Simulation summary

crystal & symmetry & system & functional & remark & energy of substitution [eV] \\
\hline
Sc$_{2}$O$_{2}$ClBr & - & substitutional tellurium impurity at the bromine site in a sheet, site fraction 1/4 & MS-PBEl & doubtful: it includes the strain energy of another functional's geometry & 2.68 \\
Na$_{2}$ZnGe$_{2}$Se$_{6}$ & Fmmm, No. 69 & substitutional phosphorus impurity at the selenium site (2-fold site), site fraction 1/24 & PBEsol & - & 1.76 \\
HfGeO4 & I41/a & Ti substituting for Hf, 1 in 4 & r²SCAN+D3(BJ)-ATM & doubtful: it includes the strain energy of another functional's geometry & 2.47 \\
SrLa$_{3}$Al$_{8}$ & P3m1, No. 156 & substitutional silicon impurity at the aluminum site (site 1 of 4), site fraction 1/24 & PBEsol & - & -0.16 \\
Sc$_{3}$InN$_{4}$ & Pmmn, No. 59 & substitutional titanium impurity at the scandium site (site 2 of 3), site fraction 1/12 & HSE06 & doubtful: a missing or small moment may come from starting with too little spin, or none & 1.09 \\
TaNi$_{3}$ & Pm-3n, No. 223 & substitutional titanium impurity at the tantalum site, site fraction 1/8 & HSE06 & - & 0.15 \\
Li$_{3}$SbS$_{4}$ & I-42m, No. 121 & substitutional tungsten impurity at the antimony site, site fraction 1/8 & HSE06 & - & -0.13 \\
Ca$_{2}$Cu$_{3}$Ga$_{2}$ & C2/m, No. 12 & substitutional tin impurity at the gallium site, site fraction 1/8 & r²SCAN & - & 0.15 \\
Ta$_{2}$PdSe$_{6}$ & C2/m, No. 12 & substitutional bismuth impurity at the selenium site (site 2 of 3), site fraction 1/18 & HSE06+D3(BJ) & - & 2.22 \\
MnCo2Al & Fm-3m & Fe substituting for Mn, 1 in 8 & PBEsol & - & -0.04 \\
Hg$_{4}$SSe$_{3}$ & P3m1, No. 156 & substitutional phosphorus impurity at the sulfur site, site fraction 1/4 & PET-MAD-S 1.6 (machine-learned potential) & - & 1.04 \\
IrCo$_{2}$Ni & P4/mmm, No. 123 & substitutional aluminum impurity at the cobalt site, site fraction 1/16 & SevenNet-0 (machine-learned potential) & - & -1.59 \\
Ta$_{2}$NbMoSe$_{8}$ & P-6m2, No. 187 & substitutional indium impurity at the niobium site, site fraction 1/4 & r²SCAN+D3(BJ) & doubtful: the cells may differ in a second way, such as a distortion that only some of them made, so their differences needn't come from the stated change & 3.25 \\
Pt$_{2}$AgGa & P4/mmm, No. 123 & substitutional aluminum impurity at the gallium site, site fraction 1/8 & PET-MAD-S 1.6 (machine-learned potential) & - & -1.03 \\
Ir2CuZn5 & I4/mmm & Pd substituting for Ir, 1 in 8 & r²SCAN+D3(BJ)-ATM+SOC & doubtful: it includes the strain energy of another functional's geometry & -0.54 \\
TaWSSe3 & Cm & P substituting for Se (site 1 of 6), 1 in 12 & HSE06+D3(BJ) & doubtful: it includes the strain energy of another functional's geometry & 1.70 \\
Cd3ZnSSe3 & Amm2 & Cu substituting for Zn, 1 in 4 & PBEsol & - & 1.62 \\
Rb$_{3}$OI & Pm-3m, No. 221 & substitutional bromine impurity at the iodine site, site fraction 1/7 & r²SCAN & - & -0.30 \\
Al$_{7}$P$_{3}$As$_{4}$ & R3m, No. 160 & substitutional silicon impurity at the aluminum site (site 2 of 7), site fraction 1/21 & optB88-vdW & doubtful: it includes the strain energy of another functional's geometry & 2.41 \\
Rb3KAg2Sb2 & Pm & Ba substituting for K, 1 in 4 & PBEsol & doubtful & -0.13 \\
UCu$_{4}$Al$_{8}$ & I4/mmm, No. 139 & substitutional manganese impurity at the copper site, site fraction 1/8 & PBEsol & doubtful & -0.34 \\
Cd2Sn2As3Sb & C2 & P substituting for As (site 1 of 2), 1 in 12 & HSE06 & doubtful: it includes the strain energy of another functional's geometry & 0.08 \\
K2CdO2 & Pbcn & Sr substituting for K, 1 in 16 & PBEsol & - & -1.38 \\
Ga$_{6}$N$_{3}$P$_{2}$As & C222, No. 21 & substitutional sulfur impurity at the phosphorus site, site fraction 1/4 & PBEsol & - & 0.07 \\
Mg$_{2}$NiBr$_{6}$ & C2/m, No. 12 & substitutional tellurium impurity at the bromine site (next to 2 Mg and 1 Ni), site fraction 1/18 & HSE06 & doubtful: it includes the strain energy of another functional's geometry & 2.74 \\
Zr$_{5}$AlSn$_{3}$ & P6$_{3}$/mcm, No. 193 & substitutional lead impurity at the aluminum site, site fraction 1/4 & LDA & doubtful: it includes the strain energy of another functional's geometry & 0.60 \\
AsS & C2/m & Sb substituting for S, 1 in 24 & r²SCAN+D3(BJ) & - & 0.91 \\
Sn$_{4}$GeS$_{4}$Se & Cm, No. 8 & substitutional aluminum impurity at the tin site (site 1 of 4), site fraction 1/12 & LDA & doubtful: it includes the strain energy of another functional's geometry & -0.18 \\
ZrS$_{3}$ & P2$_{1}$/m, No. 11 & substitutional magnesium impurity at the zirconium site, site fraction 1/8 & r²SCAN+D3(BJ)-ATM & - & 4.25 \\
Y4As3Te & P63/mmc & Se substituting for Te, 1 in 6 & HSE06 & doubtful: it includes the strain energy of another functional's geometry & -0.57 \\
WGe2 & I4/mmm & Au substituting for W, 1 in 9 & optB88-vdW & - & 1.46 \\
Bi2Se3O10 & C2/c & As substituting for O (site 4 of 5), 1 in 20 & MACE-MPA-0 (machine-learned potential) & - & 3.29 \\